DFT results

PbZrO3 (space group Amm2); HSE06@PBE; theoretical VBM–CBM gap 3.66 eV
O9Pb4Ta2 (space group P-3m1); MACE-MPA-0 (machine-learned potential) (remark: without LO-TO splitting); highest optical phonon frequency at Γ 793 cm⁻¹